{"formula": "triclinic CVZn", "sg": "P1, no. 1", "xc": "r2SCAN meta-GGA", "density [g/cm³]": 6.18, "energy above competing phases [meV/atom]": 89, "cohesive energy [eV/atom]": 4.90, "states at Fermi level [per eV per atom]": 0.34}
{"formula": "orthorhombic AgKNO4Rb", "sg": "Pca21, no. 29", "xc": "r2SCAN meta-GGA", "density [g/cm³]": 3.63, "energy above competing phases [meV/atom]": 65, "cohesive energy [eV/atom]": 3.49}
{"formula": "monoclinic N5W3", "sg": "Cm, no. 8", "observed": "W0.6N (alloy, δ_H^IV, P63): density = 10.63 g/cm³ (film, X-ray density from approximate composition)", "xc": "r2SCAN meta-GGA", "density [g/cm³]": 11.72, "energy above competing phases [meV/atom]": 110, "cohesive energy [eV/atom]": 6.40, "states at Fermi level [per eV per atom]": 0.06}
{"formula": "orthorhombic AlPSc", "sg": "Cmme, no. 67", "xc": "r2SCAN+rVV10", "density [g/cm³]": 3.20, "energy above competing phases [meV/atom]": 40, "cohesive energy [eV/atom]": 4.93, "states at Fermi level [per eV per atom]": 0.21}